Calculated properties

With vdW-DF-cx, we obtain for a fcc Ti(111) slab (4.7 Å thick) a N(E) within ~0.2 eV of E_F of 2.104 states/eV per atom. Calculations on the (010) surface of PdNiGe2 in P21/m (3.5 Å film) with DFT-PBE yield a N(E) within ~0.2 eV of E_F of 0.623 states/eV per atom. With DFT-PBE, we obtain for a (100) slab of BaAl4 intermetallic in I4/mmm (4.5 Å thick) a N(E) within ~0.2 eV of E_F of 0.708 states/eV per atom. Calculations on a (110) slab of β-brass (CuZn) in Pm-3m (10.3 Å thick) with DFT-PBEsol yield a N(E) within ~0.2 eV of E_F of 0.303 states/eV per atom. With DFT (LDA), we obtain for the (001) surface of K in Im-3m (7.8 Å film) (remark: doubtful: the k-mesh, or the interpolation on it, may be too coarse) a N(E) within ~0.2 eV of E_F of 0.948 states/eV per atom. Calculations on NaTiAsCl in R3m with DFT-PBE yield a N(E) within ~0.2 eV of E_F of 0.676 states/eV per atom and a mean carrier speed at the Fermi energy of 2.644 10⁵ m/s. Calculations on the (10-10) surface of NbC in P63/mmc (16.2 Å film) with DFT-PBE yield a N(E) within ~0.2 eV of E_F of 0.485 states/eV per atom. With DFT-PBE, we obtain for a (11-20) slab of molybdenum nitride MoN in P63/mmc (7.1 Å thick) a N(E) within ~0.2 eV of E_F of 0.612 states/eV per atom. Calculations on PdPt2Ni intermetallic in Pmmm with DFT-PBE yield a N(E) within ~0.2 eV of E_F of 1.567 states/eV per atom, a mean carrier speed at the Fermi energy of 2.708 10⁵ m/s, a spin polarization around the Fermi energy of -36.63 % and a largest atomic spin magnetic moment of 0.811 μ_B. Calculations on a film, in (111) orientation, of Cr (thickness: approx. 11 Å) with WC yield a N(E) within ~0.2 eV of E_F of 1.006 states/eV per atom. With DFT-PBE, we obtain for a B2 CoAl(110) slab (6.0 Å thick) a N(E) within ~0.2 eV of E_F of 0.854 states/eV per atom. Calculations on a (11-20) film of AuCd (about 8 Å thick, with Li for the outermost Cd) with DFT-PBEsol (remark: doubtful) yield a N(E) within ~0.2 eV of E_F of 0.353 states/eV per atom. With DFT-PBEsol, we obtain for a fcc Ni(001) slab (8.8 Å thick) a N(E) within ~0.2 eV of E_F of 1.757 states/eV per atom, a spin polarization around the Fermi energy of -79.99 % and a largest atomic spin magnetic moment of 0.781 μ_B. With DFT-PBE, we obtain for the lanthanum cobalt germanide LaCo2Ge in R-3m (remark: doubtful) a N(E) within ~0.2 eV of E_F of 0.733 states/eV per atom. Calculations on rhombohedral Bi in R-3m with WC (remark: doubtful: the k-mesh, or the interpolation on it, may be too coarse) yield a N(E) within ~0.2 eV of E_F of 0.063 states/eV per atom. Calculations on InBi intermetallic in P4/nmm with WC yield a N(E) within ~0.2 eV of E_F of 0.295 states/eV per atom and a mean carrier speed at the Fermi energy of 6.425 10⁵ m/s.